First-principles data

Al$_8$C$_3$N$_4$ (No. 166)
functional: DFT (r2SCAN)
a-axis lattice constant: 3.213 Å
c: 55.36 Å
experiment: a = 3.211 Å

ordered RhNiAs$_{0.5}$P$_{0.5}$ (No. 99), neutral missing As atom, vs. pure elements, 24 atoms/cell
functional: hybrid DFT (HSE06)
remark: doubtful: it includes the strain energy of another functional's geometry
formation enthalpy: 4.4 eV

TiCoGa$_2$ (No. 63)
functional: DFT (LDA)
remark: doubtful: it includes the strain energy of another functional's geometry
ΔH$_f$: -0.5 eV atom⁻¹

Sn2SbSe4 (Fdd2)
functional: r2SCAN+rVV10
remark: doubtful: it includes the strain energy of another functional's geometry
ΔH$_f$: -0.3 eV atom⁻¹

ordered Ta$_{0.5}$Nb$_{0.5}$Pt$_2$ (No. 65)
functional: PET-OMat-S (machine-learned potential)
atomic volume: 16 Å³/atom

Ba$_2$InO$_3$F(100) (No. 129), t$_{film}$ = 8.3 Å
functional: sX-LDA
E$_{vac}$ − E$_{VBM}$: 5.1 eV

Ca$_9$Ag$_{18}$Cd$_2$Ga$_{16}$ (No. 107), near configuration
functional: MACE-MPA-0 (machine-learned potential)
pairwise interaction energy ΔE$_{int}$ (positive = repulsive): -0.089 eV

MnPt$_2$Al$_4$(0001) (No. 166), t$_{film}$ = 13.5 Å
functional: DFT (r2SCAN)
total magnetic moment per atom: 0.5 μB per atom

UB$_2$C(001) (No. 51), t$_{film}$ = 4.1 Å
functional: DFT (PBEsol)
workfunction: 4.6 eV

HfWN$_2$ (No. 174)
functional: PET-MAD-S 1.6 (machine-learned potential)
isotropic shear modulus μ (Hill approximation): 158.3 GPa
E$_{VRH}$: 400.4 GPa
elastic tensor component C$_{11}$: 456.2 GPa
elastic tensor component C$_{12}$: 207.5 GPa
elastic tensor component C$_{13}$: 162.4 GPa
elastic tensor component C$_{33}$: 577.0 GPa

Mg$_5$Pd$_4$Sn (No. 123)
functional: SevenNet-l3i5 (machine-learned potential)
remark: without LO-TO splitting
highest optical phonon frequency at Γ: 262 cm-1

InGaBSb$_3$(100) (No. 44), t$_{film}$ = 8.3 Å
functional: r2SCAN+SOC
density of electronic states g(E) within roughly 0.2 eV on either side of the Fermi level: 0.129 states/eV per atom

CsBeBr$_3$ (No. 36), Br-site Se (next to 2 Be), sublattice concentration 1/18
functional: DFT (PBEsol)
total magnetic moment per cell: 1.001 μB
highest spin moment of any atom: 0.438 μB

Ta$_3$B$_2$(101) (No. 127), t$_{film}$ = 8.7 Å
functional: DFT (r2SCAN)
workfunction: 3.9 eV

Ca2PbBr6, neutral Br vacancy (next to 1 Ca and 2 Pb) in a sheet, 27-atom cell
functional: hybrid DFT (HSE06)
calculated largest energy gap near the Fermi level: 2.329 eV
calculated electronic gap between occupied and empty levels: 1.070 eV
total magnetic moment per cell: 1 μB
highest spin moment of any atom: 0.186 μB

ordered Hf$_{0.5}$Zr$_{0.5}$GeAs (No. 99), neutral interstitial Xe, vs. pure elements, 24 atoms/cell
functional: DFT (r2SCAN)
formation enthalpy: 8.7 eV

KLiPdCl6 (P312), neutral Ar interstitial, 27-atom cell, from the pure elements
functional: revTPSS
remark: doubtful: it includes the strain energy of another functional's geometry
formation enthalpy: 0.6 eV

Mg$_3$CdZn$_3$O$_7$ (No. 8), neutral missing Zn atom (site 2 of 3), cell size N$_{atoms}$ = 28
functional: DFT (r2SCAN)
mean radial shift ⟨Δr⟩ of the defect's first neighbours (negative if inward): 0.296 Å
max. displacement of host atoms: 0.365 Å

LaAg$_6$Al$_2$ (No. 123), Al-site Ge, sublattice concentration 1/8
functional: DFT (PBEsol)
density of electronic states g(E) within roughly 0.4 eV on either side of the Fermi level: 0.428 states/eV per atom

Pb5S4Se (I4/m), (100) surface, 9.4 Å film
functional: SCAN+rVV10
electron affinity χ: 3.5 eV

Ti3Se2 (I4/mmm), sheet, 2 layers
functional: DFT (LDA)
cleavage energy E$_{cl}$: 0.3 J/m²

BeHg3S4 (Cm)
functional: HISS
calculated largest energy gap near the Fermi level: 1.526 eV
calculated electronic gap between occupied and empty levels: 1.526 eV

HfSnS$_2$Te$_2$ (No. 10), two-dimensional (2D) nanosheet, 1L
functional: SOGGA
remark: doubtful
workfunction: 5.3 eV

ZnO (zinc oxide) (No. 160), (11$\bar{2}$0)-oriented surface, t$_{film}$ = 6.4 Å
functional: DFT (LDA)
remark: doubtful: it includes the strain energy of another functional's geometry
surface energy σ: 1.4 J/m²